Simulation summary

| compound | space group | system | method | remark | result |
|---|---|---|---|---|---|
| zinc-blende SiGe | F-43m | Re on Si's site, an ordered alloy, charge +1, spin 1, about Td symmetry, nucleus: Ge with 3 Si at 2.41 Å and 1 Re at 2.46 Å, 2.46 Å from the atom with the most spin, mean of 4 alike | DD-PBE0 on HSE06 geometries | - | spin density integrated over the atom's Voronoi cell -0.002 electrons |
| Ti substituting for Si at the coincidence interface of tetragonal MoSi2(110) with Ti-terminated TiN(111) | - | one impurity atom per 0.71 nm², near-coincidence match of 4:9 surface cells, in-plane rotation 0.1°, misfit accommodated by straining TiN 0.9% and 0.6% | RPBE | the same calculation in r2SCAN missed its lab check; an idealized interface, with no sites tried inside the TiN; the conductor would break within itself first | ΔW_sep per solute atom (Rice-Wang), solute on the MoSi2 fracture surface, negative for embrittlement -0.83 eV |
| hydroxylated α-cristobalite SiO2(101) (single silanols, 4.9 OH/nm²) | - | surface O atom (bonded to Si, and to Zr of the adsorbate; 0.4 Å below the adsorbate-free surface's top heavy atom) beside reacted Zr(OiPr)4 (turned into C12H29O4Zr (with H from the slab, on O)), θ = 0.61 nm⁻² | r²SCAN+rVV10 | other products may be lower | r(O-Si) 1.58 Å; O(surface)-Zr(adsorbate) bond distance 2.11 Å |
| gaseous Mo(NtBu)2Cl | - | name: bis(tert-butylimido)chloromolybdenum | binary-encounter-Bethe (BEB) theory on G0W0 levels//ωB97X-D3(BJ) | not checked against measurements | total electron ionization cross section at 70 eV 36.5 Å²; total electron ionization cross section at 100 eV 35.4 Å²; total electron ionization cross section at 200 eV 27.9 Å²; total electron ionization cross section at 500 eV 16.3 Å²; total electron ionization cross section at 1000 eV 9.83 Å² |
| reaction Ru(C2H5)Cp(CO)2* → Ru(CH3CH)Cp(CO)2* + H* on Ru(10-15) precovered with 8.9 O per nm² | - | cell cross-section 1.69 nm^2 | r²SCAN+rVV10//rev-vdW-DF2 | the same calculation in rev-vdW-DF2 missed its lab check on clean surfaces' barriers; the layer has a lower arrangement that the search missed; the layer rearranges into a higher form than its reference, and a lower one may exist; the search may have missed a lower arrangement of the layer; it binds differently on the clean surface | transition-state energy relative to that on the clean surface, both referenced to the gas phase 2.11 eV |
| amorphous In-Zn oxide (In:Zn = 5:1) | - | O atom (bonded to 3 In and 1 Zn at 2.00 to 2.22 Å), defect-free, quenched sample 7 | LAK on r²SCAN geometries | such values missed their lab check; a learned potential made the glass | ¹⁷O quadrupole coupling constant (C_Q) 1.40 MHz |
| ALD surface step MoO2Cl2* + B* → MoO2Cl* + BCl* on Mo(321) with 16.2 nm⁻² of preadsorbed B | - | cell cross-section 1.11 nm^2 | optB88-vdW//rev-vdW-DF2 | the same calculation in rev-vdW-DF2 missed its lab check on clean surfaces' barriers; the barrier may be far too high, as the path may not begin at the reactant's lowest pose; the surface itself rearranges; the layer rearranges into a higher form than its reference, and a lower one may exist; the search may have missed a lower arrangement of the layer; the clean surface's value is doubtful | transition-state energy relative to that on the clean surface, both referenced to the gas phase 2.99 eV |
| NbN/Hf0.5Zr0.5O2/NbN capacitor (polar Pca2_1 (001) film, (110) electrodes, short-circuited) | - | tFE = 8 cation layers, ordered cations, B1-NbN strained to the FE lattice, abrupt monodomain model, P vs. cubic fluorite | RPBE on r²SCAN+rVV10 geometries | the same calculation in HSE06 missed its lab check | Schottky barrier for electrons ΦBn (P toward the contact) 0.30 eV |
| the reaction Al(C2H5)(dmap)* → Al(C2H5)* + dmap* on Al/Cu-terminated θ-CuAl2(101) | - | dmap: 1-dimethylamino-2-propoxide | rev-vdW-DF2 | - | Al–N distance in the transition state, breaking bond 3.27 Å; rigid-slab imaginary frequency at the first-order saddle point, given as a positive number 95 1/cm; net Bader charge on the adsorbate in the activated complex -0.22 e; zero-point energy contribution to the forward activation barrier -0.07 eV |
| bare wurtzite ZnO(10-10) surface | - | surface Zn atom (bonded to 3 O, and to F of the adsorbate; level with the adsorbate-free surface's top heavy atom; Zn-O 1.93 to 2.08 Å, Zn-adsorbate F 1.94 Å) beside reacted HF (split into F (on Zn) and H (on O)), θ = 0.75 nm⁻² | PBEsol ΔSCF on r²SCAN+rVV10 geometries | its lab check passed, but had no case like this; other products may be lower | ΔBE(Zn 2p3/2) vs. the substrate peak 0.73 eV |
| tantalum nitride (TaN) | P-6m2 | argon interstitial migration, between jumps Ar replaces a lattice N and forces it out, taken at the rate-limiting saddle for 3D migration, where Ar adjoins 3 N and 4 Ta and host N lies off the regular sites | DFT (r2SCAN) | - | ħω of Ar (softer of two modes perpendicular to the path, fixed host) 51 meV; ħω of Ar (stiffer of two modes perpendicular to the path, fixed host) 69 meV |
| AlH3* + CuCl* → AlH3Cl* + Cu* reaction on η2-phase CuAl(001) (Al/Cu-terminated, b < c < a) | - | - | RPBE//rev-vdW-DF2 | a lower path, on which other bonds change too, may exist | ΔE‡ from the separately adsorbed reactants 0.79 eV |